Simulation summary

formula & symmetry & functional & shortest Mn nearest-neighbour distance [Å] & longest Mn–neighbour distance in the first coordination sphere [Å] \\
\hline
monoclinic MnNbSi2 & P21 & PBEsol & 2.286 & 2.286 \\
monoclinic MnBr2 (manganese dibromide) & C2/m & rev-vdW-DF2 & 2.674 & 2.684 \\